Calculated properties

Task: estimate the r²SCAN result for Co5MnSe8 (space group F-43m).
Answer: net spin moment 0.14 μ_B/atom

Task: estimate the r²SCAN result for Th2Ni17-type Y2Ni17.
Answer: net spin moment 0.48 μ_B/atom
In experiments on it, the saturation moment per atom is 0.26 μB.

Q: What does r²SCAN give for VMn4Ga3 (space group P4/mmm)?
A: The net spin moment is 1.43 μ_B/atom.

Q: What does r²SCAN give for ordered Mn2Ge0.5Si0.5C (space group P-6m2)?
A: The net spin moment is 0.00 μ_B/atom.

Q: What does r²SCAN+U give for AcV3(BO3)4 (space group R3)?
A: The net spin moment is 0.30 μ_B/atom.

Task: estimate the r²SCAN result for CuMg2V2O8 (space group P21/c).
Answer: net spin moment 0.08 μ_B/atom

Q: What does r²SCAN give for Mn2CrSe4 (space group P-1)?
A: The net spin moment is 0.00 μ_B/atom.

Task: estimate the r²SCAN result for ScCoPdAl (space group F-43m).
Answer: net spin moment 0.00 μ_B/atom